Calculated properties

According to DFT-PBEsol, Mn2SbVO6 (space group P21/c) (remark: not the ground state; without LO-TO splitting) has a maximum zone-center phonon frequency (no LO-TO splitting) of 581 cm-1.
According to r²SCAN+SOC, a neutral palladium-on-platinum antisite in Sc₅PtPd₂ (space group Fmmm, No. 69) (periodic cell with 32 atoms) has an average DOS within approximately ±0.4 eV of the Fermi level of 1.020 states/eV per atom.
According to r²SCAN+SOC, Ba₃Pd₂Ga₂ (space group Immm, No. 71) (remark: doubtful: it includes the strain energy of another functional's geometry) has a formation energy per atom of -0.6 eV atom⁻¹.
According to r²SCAN+D3(BJ), a sheet of Zr2PS2 (space group R-3m) (1 layer) has an average DOS within approximately ±0.2 eV of the Fermi level of 0.368 states/eV per atom.